RPBE predicts that C54 TiSi2 with P substituted on Ti sites at the (113) twin boundary (one solute atom per 0.72 nm², with a the shortest axis and c the longest) (remark: not checked against measurements; the solute relaxes over 1 Å off that site) has a segregation energy at the most stable site, relative to a substitutional site in bulk TiSi2 (negative = favorable segregation) of -2.15 eV. r²SCAN predicts that P substituting for Ti at the coincidence interface of C54 TiSi2(001) with Si-terminated 3C-SiC(111) (substituting for Ti 1.1 Å from the interface plane, one solute atom per 0.59 nm², matched at 3:7 surface cells, rotated by 10.7°, SiC strained by 1.6% and 1%, with a the shortest axis and c the longest) (remark: not checked against measurements; an idealized interface, with no sites tried inside the SiC; the two sides sheared, so it depends on the coverage; the solute relaxes over 1 Å off that site) has an impurity segregation energy with respect to a substitutional lattice site in bulk TiSi2 (negative if bound) of -2.08 eV. r²SCAN gives substitution of Si by C at the coherent interface formed by C54 TiSi2(001) and the O-terminated (0001) surface of α-quartz SiO2 (substituting on the most compressed Si site, one solute atom per 0.59 nm², matched at 1:1 surface cells, rotated by 0.1°, SiO2 strained by -2.9% and -3.4%, with a the shortest axis and c the longest) (remark: not checked against measurements; an idealized interface, with no sites tried inside the SiO2; the solute relaxes over 1 Å off that site) an impurity segregation energy with respect to a substitutional lattice site in bulk TiSi2 (negative if bound) of -2.27 eV. r²SCAN gives Si substituting for Ti at the metastable form of the coincidence interface of C54 TiSi2(001) with N-terminated wurtzite AlN(000-1) (substituting on the most open Ti site, one antisite atom per 0.79 nm², matched at 4:9 surface cells, rotated by 0.1°, AlN strained by 2.5% and 1.9%, with a the shortest axis and c the longest) (remark: not checked against measurements; an idealized interface, with no sites tried inside the AlN; the clean interface may be only metastable) an impurity segregation energy with respect to a substitutional lattice site in bulk TiSi2 (negative if bound) of -2.68 eV. r²SCAN predicts that S substituting for Ti at the coincidence interface of C54 TiSi2(001) with bcc Ta(110) (substituting for Ti 0.3 Å from the interface plane, one solute atom per 1.18 nm², matched at 6:15 surface cells, rotated by 10.7°, Ta strained by 1.6% and 0.2%, with a the shortest axis and c the longest) (remark: not checked against measurements; an idealized interface, with no sites tried inside the Ta) has an impurity segregation energy with respect to a substitutional lattice site in bulk TiSi2 (negative if bound) of -1.99 eV. r²SCAN gives B substituting for Si at the coincidence interface of C54 TiSi2(001) with Ti-terminated TiN(111) (substituting for Si 2.0 Å from the interface plane, one solute atom per 1.38 nm², matched at 7:19 surface cells, rotated by 4.2°, TiN strained by -3.1% and -3.6%, with a the shortest axis and c the longest) (remark: not checked against measurements; an idealized interface, with no sites tried inside the TiN; the host has moments that may be an artifact; the interface was relaxed in a higher electronic state; the solute relaxes over 1 Å off that site) an impurity segregation energy with respect to a substitutional lattice site in bulk TiSi2 (negative if bound) of -0.82 eV. RPBE+D4 gives Cl substituting for Si at the coincidence interface of C54 TiSi2(001) with two sheets of graphene (one solute atom per 0.59 nm², matched at 1:4 surface cells, rotated by 0.1°, graphene strained by -2.8% and -3.4%, with a the shortest axis and c the longest) (remark: not checked against measurements; an idealized interface, with no sites tried inside the graphene) a segregation energy at the most stable site, relative to a substitutional site in bulk TiSi2 (negative = favorable segregation) of -2.57 eV. r²SCAN predicts that Si substituting for Ti at the coincidence interface of C54 TiSi2(001) with Ru(0001) (one antisite atom per 0.79 nm², matched at 1:3 surface cells, rotated by 29.9°, Ru strained by 2% and 1.4%, with a the shortest axis and c the longest) (remark: not checked against measurements; an idealized interface, with no sites tried inside the Ru) has a segregation energy at the most stable site, relative to a substitutional site in bulk TiSi2 (negative = favorable segregation) of -2.65 eV. r²SCAN gives S substituting for Si at the coincidence interface of C54 TiSi2(001) with Ta-terminated WC-type TaN(0001) (substituting on the most open Si site, one solute atom per 1.38 nm², matched at 7:19 surface cells, rotated by 4.2°, TaN strained by -1.2% and -1.8%, with a the shortest axis and c the longest) (remark: not checked against measurements; an idealized interface, with no sites tried inside the TaN; the host has moments that may be an artifact) an impurity segregation energy with respect to a substitutional lattice site in bulk TiSi2 (negative if bound) of -0.42 eV.